First-principles data

TASK predicts that an N-vacancy–2F complex near the interface of a Si3N4 overlayer on the polar GaN faces (1.4 Å into the amorphous Si3N4 from interface 2, the N face, (000-1), of GaN against Si3N4) (remark: one site in one model; the same calculation in HSE06 missed its lab check) has a transition level above valence band of GaN (+1/-1) of 2.07 eV. HISS predicts that a Ga vacancy near the interface of Al2SiO5 on GaN(0001) (3.5 Å into the GaN from interface 1, the Ga face, (0001), of GaN against Al2SiO5, at a site bonded to 4 N) (remark: one site in one model; a metastable level in HSE06; the same calculation in HSE06 missed its lab check) has a transition level above valence band of GaN (0/-1) of 2.03 eV and a transition level above valence band of GaN (-1/-2) of 2.34 eV. HISS predicts that vacant N site near the boundary between SiO2 and GaN(1-100) (4.4 Å into the GaN from interface 1, at a site bonded to 4 Ga) (remark: one site in one model; a metastable level in HSE06; the same calculation in HSE06 missed its lab check) has a transition level above valence band of GaN (+3/+2) of 0.78 eV and a transition level above valence band of GaN (+2/+1) of 0.76 eV. TASK gives a Ga vacancy near the interface of an Al2O3 layer on a GaN(0001) substrate (3.4 Å into the GaN from interface 1, the Ga face, (0001), of GaN against Al2O3) (remark: one site in one model; a metastable level in HSE06; the same calculation in HSE06 missed its lab check) a transition level above valence band of GaN (0/-1) of 1.00 eV, a transition level above valence band of GaN (-1/-2) of 1.31 eV and a transition level above valence band of GaN (-2/-3) of 1.14 eV.